{"formula": "IrCo5Al2 intermetallic", "sg": "Amm2", "xc": "r2SCAN", "N(E) within ~0.4 eV of EF [states/eV per atom]": 0.880, "spin polarization P close to the Fermi level [%]": -68.92, "largest local magnetic moment (spin contribution) [μ_B]": 1.809}